## RuO₄* → RuO₃* + O* on Ru(0001) precovered with 7.9 CO/nm², A = 1.02 nm²
optB88-vdW//rev-vdW-DF2 results
remark: the same calculation in rev-vdW-DF2 missed its lab check on clean surfaces' barriers; the clean surface's value is doubtful; the top lies below the separated reactants or products
energy of the transition state less that on the clean surface, both relative to the gas: 1.13 eV

## CuAu-ordered Ga₀.₅Al₀.₅As, Hf_Al defect, ordered alloy, under the most favorable growth conditions for the defect, Δμ_Hf = -2.08 eV and Δμ_Al = -1.03 eV relative to the elemental phases
r²SCAN with HSE06 band edges results
remark: not checked against measurements
formation energy with Fermi level at valence band top (charge +1): 1.04 eV
formation energy with Fermi level at valence band top (charge 0): 2.48 eV
formation energy with Fermi level at valence band top (charge -2): 6.97 eV
formation energy with Fermi level in mid gap: 1.96 eV

## α-cristobalite SiO2(101) with 4.9 single silanols per nm², reaction O-BCl2* + NH3 → O-BCl(NH2)* + HCl (co-reactant's ligand exchange; following O-H* + BCl3 → O-BCl2* + HCl; the grafted B is bonded to one O of the surface), 1.63 nm² cell
ωB97M-V//r²SCAN+rVV10 results
remark: not checked against measurements; other bonds change too
reaction energy (from the separated reactants to the separated products): -0.39 eV

## gaseous [BMe2(SH)]2
PBE0-D3(BJ) results
B-C distance (centre to ligand): 1.590 Å
B-S distance (centre to ligand): 2.005 Å
intrinsic atomic orbital charge on the central B: 0.07 e
Bader charge on the central B: 1.82 e
distance between the two central atoms: 2.666 Å

## cubic Y₂O₃ (No. 206), Oᵢ defect, charge -2, atom: Y with 7 O at 2.22 to 2.51 Å, 2.2 Å from the defect
PBEsol ΔSCF on r²SCAN geometries results
remark: such values missed their lab check, which had only other elements
core-level Y 3d binding-energy shift (relative to the same site in the perfect crystal): -0.70 eV
core-level Y 3d binding-energy shift (relative to the mean over Y's sites in the perfect crystal): -0.73 eV

## reaction GaCl₃(NH₃)(g) + e⁻ → GaCl₂(NH₃)⁻(g, weakly bound fragment complex) + Cl(g)
r²SCAN-D4//ωB97X-D3(BJ) results
remark: not checked against measurements
thermochemical threshold energy at 0 K: 2.17 eV

## thermal ALD of rhodium on Rh(111) with [RhCl(PF₃)₂]2 as the precursor, followed by O₂ and then NH₃, doses: 10 Pa for 2 s then 100 Pa for 10 s then 100 Pa for 10 s, with 5 s purges
a mean-field microkinetic model on r²SCAN+rVV10//rev-vdW-DF2 (worse than guessing on published processes) results
remark: this model missed its lab check; the slab's lower magnetic state isn't used; no growth of Rh, with solid Rh2O3 favoured; that may be false, as this functional puts deposition too far uphill
net Rh growth per cycle (200 °C): 0.00 atoms/nm²

## gas-phase dissociation PCl2(OiPr)⁻ → PCl(OiPr) + Cl⁻
ωB97M-V//ωB97X-D3(BJ) results
remark: not checked against measurements
dissociation energy at 0 K: 0.82 eV

## bulk diffusion of Ni in fcc Ag
DFT (r2SCAN) results
remark: this method missed its lab check
migration barrier of the pair of substitutional Ni and a vacancy on Ag sites: 0.82 eV
migration barrier of the Ni interstitial or interstitialcy: 0.49 eV

## InGaZnO₄ in a low-density amorphous state at 5.53 g/cm³, O atom (neighbours Ga at 1.88 Å (which has 4 O), In at 2.12 Å (5 O), In at 2.20 Å (6 O); 3.09 Å from the defect) at an O vacancy holding one H (charge -1; as H on metal; the missing O was bonded to 1 In and 2 Ga; nearest metals Ga at 1.6 Å, In at 2.3 Å, Ga at 2.6 Å, Zn at 3.5 Å and Ga at 3.5 Å)
DFT (r2SCAN) results
remark: not checked against measurements; a learned potential made the glass; metals trap two of the electrons, and in HSE06 such forms are almost never as stable as charge +1; includes a lasting rearrangement of the glass; without the cell's charged background, about 0.2 eV higher per unit of positive charge; with the core hole its sign may differ
initial-state O 1s binding-energy shift (relative to its element's mean in the defect-free film): -0.14 eV
initial-state O 1s binding-energy shift (relative to the same atom without the defect): -0.47 eV

## HfOs₂ Laves phase, crystal structure from r2SCAN
r²SCAN + Boltzmann transport with a constant mean free path results
remark: this method missed its lab check; the bands' parts of the mean Hall coefficient nearly cancel, so unequal scattering could change even its sign
apparent carrier density from the size of the mean Hall coefficient at 295 K: 6.35 ×10²² cm⁻³
Hall mobility at 295 K per nm of mean free path: 0.616 cm²/(V s)

## Si(110) slab with H atoms on the remaining surface sites, band of the Si-H stretch of SiH2 bonded to C and Si (2 modes per cell) at the reacting site after the step SiH3CH3(g) → SiH2CH3* + H* (at two bonded surface atoms (bare Si and bare Si)), simulation cell of 1.3 nm²
DFT (PBEsol) results
remark: the product may have lower forms
mean length of the stretching bonds: 1.502 Å

## zinc-blende Si₀.₅Ge₀.₅, Cuᵢ defect, an ordered alloy, charge 0, spin 1/2, about Td symmetry, nucleus: Si with 4 Ge at 2.40 Å, 4.61 Å from the atom with the most spin, mean of 12 alike
hybrid DFT (HSE06) results
remark: probably depends on the cell's size; the isotropic part lacks core polarization
isotropic ²⁹Si hyperfine coupling a: -2.93 MHz
axial ²⁹Si hyperfine coupling b (A∥ = a + 2b): -1.06 MHz

## polar orthorhombic ZrO₂ (space group 29) with a cation-site Ge fraction of 6.25%, (111) film, -2% biaxial strain, one Zr₃₀Ge₂O₆₄ SQS
r²SCAN+rVV10 results
remark: not checked against measurements
mean static permittivity (at fixed strain): 27.8
static permittivity normal to the film (at fixed strain): 30.6
mean optical permittivity: 4.99
static permittivity along the long axis a (at fixed strain): 19.8
static permittivity along b (at fixed strain): 27.4
static permittivity along the polar axis c (at fixed strain): 36.3

## Ti (No. 194), close-packed step edges (alternating A/B) on the (0001) face, stepped (011̄9) face without reconstruction, monolayer steps, 11.3 Å terrace width, two alternating step edges averaged
LDA on rescaled PBEsol geometries results
remark: such dipoles came out smaller than the few measured ones
step dipole moment per period (positive if it lowers the work function): 0.361 D

## polar Pca2₁ Hf₀.₅Zr₀.₅O₂ with cation-site Al and anion-site F fractions of 3.12% and 1.56% respectively, σ = 0, Zr₁₆Hf₁₅AlO₆₃F SQS (one configuration), homogeneous P reversal through P4_2/nmc
r²SCAN+rVV10 results
remark: this method missed its lab check; real films switch at far lower fields
intrinsic coercive field from the path's steepest slope (forward): 13.3 MV/cm
intrinsic coercive field from the path's steepest slope (backward): 15.7 MV/cm

## O_i in a-In-Zn-O (In:Zn = 1:5), at a site where it rests at charge 0 as a peroxide ion, with O bonded to In at 2.19 Å, Zn at 2.32 Å, and O bonded to Zn at 1.99 Å, Zn at 2.02 Å, In at 2.34 Å, Fermi level at the conduction band minimum, against ½O2
hybrid DFT (HSE06) results
remark: a learned potential made the glass; not checked against measurements, and a related check on crystals missed; a single hole may be bound too weakly; one site in one model
formation energy (charge -1): -0.20 eV

## clean Mo(110) surface, reaction [C6H5N]H* + InMe3 → [C6H5N]InMe2* + CH4 (InMe3 = trimethylindium) at a full inhibitor layer of aniline (bound by aniline → C6H6N* + ½ H2; 2.6 per nm²), 1.54 nm² supercell, gas pressure 10 Pa
transition-state theory on r²SCAN+rVV10 results
remark: not checked against measurements; with estimated vibrations
Arrhenius activation energy of the reaction from the adsorbed state (250 °C): 1.28 eV
log10 of the prefactor of the reaction from the adsorbed state in s⁻¹ (250 °C): 10.8
log10 of the rate constant of the reaction from the adsorbed state in s⁻¹ (250 °C): -1.6
log10 of the reverse rate constant in s⁻¹ (250 °C): -2.3
log10 of the reaction probability per collision (250 °C): -11.2

## a-Al₂O₃/β-Ga₂O₃(2̄01), O atom (bonded to 4 Ga at 1.88 to 2.08 Å; 6.0 Å into the β-Ga2O3 from the interface) in a stack
r²SCAN ΔSCF on HSE06 geometries results
remark: atoms' shifts narrowly missed their lab check; one small model of the interface; the glass has partly ordered
core-level O 1s binding-energy shift (relative to the mean line inside the β-Ga2O3): 0.25 eV

## amorphous SiO₂ containing one OH for every six silicon atoms (simulated as Si₃₆O₇₅H₆), one NH3 molecule, lowest-energy interstitial site of one cell, centre 2.4 Å from the nearest pristine host atom, shortest contact with the host N···H 1.62 Å, static configuration
r²SCAN+rVV10 results
remark: the glass is a bond-switching model
Bader charge of the molecule: 0.08 e
longest bond length in the molecule: 1.019 Å
largest displacement of an atom of the glass: 1.00 Å
strain energy of the glass: 0.22 eV

## the gas-phase dissociative ionization e⁻ + Se(OH)(OiPr) → Se(OH)⁺ + OiPr + 2 e⁻
r²SCAN-D4//ωB97X-D3(BJ) results
remark: not checked against measurements
thermochemical threshold energy at 0 K: 11.44 eV

## the gas-phase dissociation Mg(OH)2⁻ → Mg(OH) + OH⁻
ωB97M-V//ωB97X-D3(BJ) results
remark: not checked against measurements
dissociation energy at 0 K: 3.20 eV

## a-SiOC (9 at.% C, H-free, Si₄₂C₁₀O₆₄ supercell), one He atom, lowest-energy solute site in one amorphous cell, centred 2.94 Å from the nearest atom of the solute-free host, minimum solute–host separation r(He–O) = 2.94 Å
r²SCAN on r²SCAN+rVV10 geometries results
remark: not checked against measurements; the glass is a bond-switching model
solution energy (from the free gas, negative if bound): 0.00 eV

## wurtzite ZnO, (Cu_Zn + F_O) complex, charge +1, spin 1/2, about Cs symmetry, nucleus: O with 1 Cu at 1.87 Å and 3 Zn at 1.97 to 2.01 Å, 1.87 Å from the atom with the most spin, mean of 2 alike
DD-PBE0 on HSE06 geometries results
isotropic ¹⁷O hyperfine coupling a: -13.5 MHz
axial ¹⁷O hyperfine coupling b (A∥ = a + 2b): -12.0 MHz
quadrupole coupling eQVzz/h of ¹⁷O: -1.06 MHz
net spin on the atom (in its Voronoi cell): 0.065 electrons